Simulation summary

Formula & System & Functional & Result \\
\hline
polar orthorhombic (Pca21) HfO2 with In on 6.25% of the cation sites and compensating vacancies on 1.56% of the O sites & (111) film at -2% biaxial strain, one quasi-random Hf30In2O63 cell & r²SCAN+rVV10 & mean Born effective charge of In 3.61 e; mean Born effective charge of Hf 5.17 e; mean Born effective charge of O -2.58 e \\
In/Ta co-substituted Pca2₁ HfO$_{2}$ (In on 3.12% of cation sites, Ta on 3.12% of cation sites) & stress-free, one quasi-random Hf30InTaO64 cell & r²SCAN+rVV10 & mean Born effective charge of In 3.69 e; mean Born effective charge of Hf 5.21 e; mean Born effective charge of Ta 6.20 e; mean Born effective charge of O -2.60 e \\